{"formula": "scandium telluride Sc2Te", "sg": "C2/m", "xc": "r²SCAN+rVV10", "crystallographic density Dx [g/cm³]": 4.59, "ΔE vs. competing phases [meV atom⁻¹]": 215, "cohesive energy Ec [eV per atom]": 4.36, "Fermi-level density of states [per eV per atom]": 0.70}
{"formula": "CaRh3Si2", "sg": "Imma", "xc": "r²SCAN", "crystallographic density Dx [g/cm³]": 7.06, "ΔE vs. competing phases [meV atom⁻¹]": -19, "cohesive energy Ec [eV per atom]": 5.62, "Fermi-level density of states [per eV per atom]": 0.34}
{"formula": "Hg3O2Cl2", "sg": "P21/c", "xc": "r²SCAN+rVV10", "bulk elastic modulus [GPa]": 27}
{"formula": "cadmium nickel titanium oxide CdNiTi2O7", "sg": "Cmcm", "xc": "r²SCAN", "ΔHf [eV per atom]": -2.3}
{"formula": "copper sulfide Cu3S2", "sg": "R-3m", "xc": "r²SCAN", "theoretical band-gap energy [eV]": 0.0}
{"formula": "ordered CdSe0.75S0.25", "sg": "I-42m", "xc": "r²SCAN", "magnetic moment per atom [μB per atom]": 0.0}
{"formula": "Ag2CdGeSe4", "sg": "I-4", "xc": "r²SCAN+rVV10", "crystallographic density Dx [g/cm³]": 5.72, "ΔE vs. competing phases [meV atom⁻¹]": 11, "cohesive energy Ec [eV per atom]": 3.16}
{"formula": "lithium magnesium zirconium oxide Li2Mg3ZrO6", "sg": "Fddd", "xc": "HSE", "volume [A^3/atom]": 10}
{"formula": "MgGa3As3Te", "sg": "R3m", "xc": "r²SCAN+rVV10", "magnetic moment per atom [μB per atom]": 0.0}
{"formula": "monoclinic CaSi2O5", "xc": "HSE", "theoretical Eg (direct) [eV]": 7.19}
{"formula": "BiScCrO7", "sg": "P-3", "case": "(0001) surface", "xc": "r²SCAN+rVV10", "E_vac − E_VBM (semilocal DFT) [eV]": 9.13, "electron affinity at the semilocal level [eV]": 7.86}
{"formula": "BaLa7As6SeS", "sg": "Pmmm", "xc": "r²SCAN+rVV10", "magnetic moment per atom [μB per atom]": 0.0}
{"formula": "V7Ru5Pd4", "sg": "P4mm", "xc": "r²SCAN", "bulk elastic modulus [GPa]": 206}
{"formula": "ordered NaTa0.5Nb0.5Te2", "sg": "Pmmn", "xc": "r²SCAN+rVV10", "ΔHf [eV per atom]": -0.7}
{"formula": "ZnIn2Se4", "sg": "Fd-3m", "xc": "a fit to the RPA's screening (on r²SCAN's bands)", "screening parameter μ [Å⁻¹]": 1.23}
{"formula": "ScAl(BO3)2", "sg": "P2/c", "xc": "HSE", "theoretical Eg (direct) [eV]": 6.55}